We ran r2SCAN on LaCo2Al [P6_3/mmc] and found that its interband ε2 (3 eV) is 13 and its interband ε2 (5 eV) is 5.9. We ran r2SCAN on Ta4MoMn [P4/mmm] and found that its interband ε2 (0.5 eV) is 51, its interband ε2 (0.75 eV) is 34, its interband ε2 (1 eV) is 26, its interband ε2 (1.25 eV) is 32, its interband ε2 (1.5 eV) is 36 and its interband ε2 (2 eV) is 29.